Simulation summary

an isolated pair of neutral Mo and Cd atoms (lowest electronic state found, the interaction energy over the bare nuclei's repulsion) was studied in scalar-relativistic r2SCAN (remark: not checked against measurements), where its screening function (0.8 Å apart) equals 0.0159, its screening function (0.9 Å apart) equals 0.0108, its screening function (1 Å apart) equals 0.00752, its screening function (1.1 Å apart) equals 0.00537, its screening function (1.2 Å apart) equals 0.00390 and its screening function (1.3 Å apart) equals 0.00287. the H + Xe system (two neutral atoms in free space) (lowest state found, V(r)/(Z_1Z_2e²/4πε_0r)) was studied in scalar-relativistic r2SCAN (remark: not checked against measurements), where its screening function (0.05 Å apart) equals 0.645, its screening function (0.07 Å apart) equals 0.564, its screening function (0.1 Å apart) equals 0.468, its screening function (0.125 Å apart) equals 0.405, its screening function (0.15 Å apart) equals 0.356 and its screening function (0.2 Å apart) equals 0.286. Within scalar-relativistic r2SCAN, the Co + Zr system (two neutral atoms in free space) (lowest state found, V(r)/(Z_1Z_2e²/4πε_0r)) (remark: not checked against measurements) is found to have a screening function (0.6 Å apart) of 0.0374, a screening function (0.7 Å apart) of 0.0238 and a screening function (0.8 Å apart) of 0.0150. the Sc + Os system (two neutral atoms in free space) (lowest state found, V(r)/(Z_1Z_2e²/4πε_0r)) was studied in scalar-relativistic r2SCAN (remark: not checked against measurements), where its screening function (0.7 Å apart) equals 0.0199, its screening function (0.8 Å apart) equals 0.0131 and its screening function (0.9 Å apart) equals 0.00858. Within scalar-relativistic r2SCAN, the V + Hg system (two neutral atoms in free space) (lowest state found, V(r)/(Z_1Z_2e²/4πε_0r)) (remark: not checked against measurements; r2SCAN's free V atom has a configuration that isn't the lowest in CCSD(T)) is found to have a screening function (1 Å apart) of 0.00644, a screening function (1.1 Å apart) of 0.00460, a screening function (1.2 Å apart) of 0.00331, a screening function (1.3 Å apart) of 0.00240, a screening function (1.4 Å apart) of 0.00174 and a screening function (1.5 Å apart) of 0.00125. the Li + K system (two neutral atoms in free space) (lowest state found, V(r)/(Z_1Z_2e²/4πε_0r)) was studied in scalar-relativistic r2SCAN (remark: not checked against measurements), where its screening function (1.2 Å apart) equals 0.0185, its screening function (1.3 Å apart) equals 0.0141, its screening function (1.4 Å apart) equals 0.0108, its screening function (1.5 Å apart) equals 0.00853, its screening function (1.6 Å apart) equals 0.00685 and its screening function (1.8 Å apart) equals 0.00461. Within scalar-relativistic r2SCAN, the O + Ne system (two neutral atoms in free space) (lowest state found, V(r)/(Z_1Z_2e²/4πε_0r)) (remark: not checked against measurements) is found to have a screening function (1.3 Å apart) of 0.00535, a screening function (1.4 Å apart) of 0.00460, a screening function (1.5 Å apart) of 0.00388, a screening function (1.6 Å apart) of 0.00266, a screening function (1.8 Å apart) of 0.00120 and a screening function (2 Å apart) of 0.000510. Within scalar-relativistic r2SCAN, the Rb + Zr system (two neutral atoms in free space) (lowest state found, V(r)/(Z_1Z_2e²/4πε_0r)) (remark: not checked against measurements; r2SCAN's free Zr atom has a configuration that isn't the lowest in CCSD(T)) is found to have a screening function (1.8 Å apart) of 0.000824, a screening function (2 Å apart) of 0.000418, a screening function (2.2 Å apart) of 0.000204, a screening function (2.4 Å apart) of 9.22e-05, a screening function (2.6 Å apart) of 2.62e-05 and a screening function (2.8 Å apart) of -1.97e-05. an isolated pair of neutral V and Re atoms (lowest electronic state found, the interaction energy over the bare nuclei's repulsion) was studied in scalar-relativistic r2SCAN (remark: not checked against measurements), where its screening function (0.7 Å apart) equals 0.0187, its screening function (0.8 Å apart) equals 0.0120 and its screening function (0.9 Å apart) equals 0.00768. an isolated pair of neutral Ne and Cr atoms (lowest electronic state found, the interaction energy over the bare nuclei's repulsion) was studied in scalar-relativistic r2SCAN (remark: not checked against measurements), where its screening function (0.4 Å apart) equals 0.117, its screening function (0.45 Å apart) equals 0.0929, its screening function (0.5 Å apart) equals 0.0739, its screening function (0.6 Å apart) equals 0.0483, its screening function (0.7 Å apart) equals 0.0335 and its screening function (0.8 Å apart) equals 0.0246. Within scalar-relativistic r2SCAN, the F + Cl system (two neutral atoms in free space) (lowest state found, V(r)/(Z_1Z_2e²/4πε_0r)) (remark: not checked against measurements) is found to have a screening function (0.1 Å apart) of 0.514, a screening function (0.125 Å apart) of 0.451, a screening function (0.15 Å apart) of 0.400, a screening function (0.2 Å apart) of 0.316, a screening function (0.25 Å apart) of 0.249 and a screening function (0.3 Å apart) of 0.197. the Zn + Hf system (two neutral atoms in free space) (lowest state found, V(r)/(Z_1Z_2e²/4πε_0r)) was studied in scalar-relativistic r2SCAN (remark: not checked against measurements), where its screening function (0.35 Å apart) equals 0.0860, its screening function (0.4 Å apart) equals 0.0661, its screening function (0.45 Å apart) equals 0.0518, its screening function (0.5 Å apart) equals 0.0413, its screening function (0.6 Å apart) equals 0.0265 and its screening function (0.7 Å apart) equals 0.0168.